DFT results

| compound | symmetry | functional | elastic constant (C11) [GPa] | elastic constant (C12) [GPa] | elastic constant (C13) [GPa] | elastic constant (C22) [GPa] | elastic constant (C23) [GPa] | elastic constant (C33) [GPa] |
|---|---|---|---|---|---|---|---|---|
| BaP3Pt2 | P21/c, no. 14 | DFT-r2SCAN | 163 | 66.3 | 101 | 225 | 45.5 | 107 |